Calculated properties

crystal  space group  theory  remark  alloy formation enthalpy from the I41md parent compounds NiAsO4 and NiPO4 [meV per atom]
Ni2AsPO8  Imm2  LDA  doubtful: it includes the strain energy of another functional's geometry  3.524